DFT results

r2SCAN+U shifted to the HSE06 gap predicts that CeAsO4 in P21/c has an onset of direct absorption at 1 per μm of 4.25 eV, a computed onset above band gap of 0.06 eV, an onset of direct absorption at 10 per μm of 7.76 eV, a direct absorption at 589 nm of 0.00 per μm and an efficiency of an ideal solar cell 0.5 μm thick by direct absorption of 0.0 %.